First-principles data

pristine iridium (111) substrate, surface Ir atom (bonded to 9 Ir, and to 2 C and Co of the adsorbate; 0.2 Å above the adsorbate-free surface's top heavy atom) beside intact adsorbed CoCp2, θ = 0.98 nm⁻² by r2SCAN+rVV10 (remark: partly dissociated, with a bond stretched by over 18%) => shortest bond length Ir-Ir 2.70 Å, longest bond length Ir-Ir 2.86 Å, bond length Ir-C (to the adsorbate) 2.34 Å, bond length Ir-Co (to the adsorbate) 2.61 Å